Calculated properties

DFT (LDA) predicts that NaCl-type AlN with 8.33% Ca and 8.33% Ge substitution on the cation sublattice (stress-free, one quasi-random Al40Ca4Ge4N48 cell) (remark: the same calculation in r2SCAN+rVV10 missed its lab check) has an energy relative to the wurtzite phase of 241.9 meV per formula unit.
B2GP-PLYP-D3(BJ)//ωB97X-D3(BJ) gives the gas-phase dissociative ionization e⁻ + GaCl(OiPr) → Ga(OiPr) + Cl⁺ + 2 e⁻ (remark: not checked against measurements) a thermochemical threshold energy at 0 K of 15.02 eV.